Calculated properties

When Co6HfTiNbSi6 in Fmm2 is calculated with HSE, the calculated band gap Eg is 0.00 eV.